Simulation summary

According to hybrid DFT (HSE06), a V_In^{0} center in InBi (indium monobismuthide) [Cmce, no. 64] (32-atom cell) has a D(E) averaged from about 0.4 eV below to about 0.4 eV above EF of 0.478 states/eV per atom.
At the mBEEF level, Pd7Ag [Fm-3m, no. 225] shows a D(E) averaged from about 0.4 eV below to about 0.4 eV above EF of 1.306 states/eV per atom.
According to hybrid DFT (HSE06), a Zn_Cd center in CdSnAsSb [R3m, no. 160] (1 in 7) has a D(E) averaged from about 0.4 eV below to about 0.4 eV above EF of 0.044 states/eV per atom.
According to hybrid DFT (HSE06), a V_P^{0} center (next to 1 Hf and 8 Ti) in ordered Hf0.5Ti1.5P [I4mm, no. 107] (30-atom cell) has a D(E) averaged from about 0.4 eV below to about 0.4 eV above EF of 0.499 states/eV per atom.